r2SCAN+rVV10 predicts that the (211) face of intermetallic NbV2 in Fd-3m has a work function of 4.06 eV.
DFT-HSE06 predicts that CuMg2AlTe4 in I-42m has a computed Eg of 2.54 eV.
DFT-HSE06 gives KNa5AlAs3 in P21/c a computed Eg of 1.09 eV.
r2SCAN+rVV10 predicts that ordered Mg0.25Zn0.75S in P-43m has a modulus of rigidity of 30 GPa and a tensile modulus of 79 GPa.
r2SCAN+rVV10 gives alpha-cadmium diphosphide a modulus of rigidity of 30 GPa and a tensile modulus of 77 GPa.
Boltzmann equation in PET-MAD, on a structure that the potential relaxed and DFT didn't gives scandium aluminate in C2/m (temperature: 300, grain: 20) a wave-like tunneling fraction of κL at room temperature from the Boltzmann transport equation with a machine learning potential of 1.51 %, a four-phonon scattering fraction for heat-carrying phonons at room temperature (BTE, MLIP) of 3.3 %, a Λ50 at room temperature (phonon BTE, MLIP) of 46.7 nm, an aa component of the lattice thermal conductivity tensor at room temperature (phonon Boltzmann equation, ML interatomic potential) of 15.06 W/m·K, a κL along b at room temperature (BTE, MLIP) of 34.15 W/m·K and a lattice thermal conductivity κL in the c direction at room temperature from the phonon BTE with a machine learning interatomic potential of 21.29 W/m·K.
G0W0 with the Wannier-Mott model (from r2SCAN) predicts that the lanthanum gallium nitride LaGaN2 in P2_1/c (remark: with the binding by the Wannier-Mott model) has a computed optical bandgap at the G0W0/BSE level of 3.75 eV.
DFT-PBEsol predicts that rock-salt tungsten carbide has an enthalpy of formation of 0.22 eV/atom. As measured, WC (α, P-6m2) has a formation enthalpy of -9.67 kcal/mol (298.15 K).
DFT-r2SCAN predicts that the yttrium bismuth oxide YBi3O6 in Ia-3 has a magnetization M of 0.00 μ_B/atom.
r2SCAN, for the best-conducting or the mean polarisation gives Ca4TlSn3 in P4/mmm (remark: above a zero of ε1 at 2.92 eV that is too damped to count) a lowest plasmon excitation energy (polarization-averaged or polarized along the best-conducting direction) of 11.48 eV.
DFT-r2SCAN predicts that Cu2BeSiO4 in Pc has a bulk elastic modulus of 149 GPa.
DFT-r2SCAN predicts that the (311) face of intermetallic LiAuGa2 in Fm-3m has a work function of 3.86 eV.